Computed values

| formula | symmetry | case | functional | result |
|---|---|---|---|---|
| Cd₃Mg₂S₅ | R3m | -0.75% biaxial strain in the (0001) plane | PBEsol | softest optical mode frequency at q = 0 (negative if unstable) 29.52 cm^-1; one-third of the trace of the high-frequency dielectric tensor 5.317; orientationally averaged refractive index in the long-wavelength limit 2.306; extraordinary minus ordinary refractive index -0.014 |
| 1T-palladium diselenide | - | +2% uniaxial strain along [0001] | rev-vdW-DF2 | softest optical mode frequency at q = 0 (negative if unstable) 123.2 cm^-1 |
| Al₂Ga₃La | P3̄m1 | - | MACE-MPA-0 (machine-learned potential) | softest optical mode frequency at q = 0 (negative if unstable) 80.69 cm^-1 |
| stannous telluride (SnTe) | R3̄m | on the lattice of PtTe | r2SCAN+rVV10 | softest optical mode frequency at q = 0 (negative if unstable) 128.7 cm^-1 |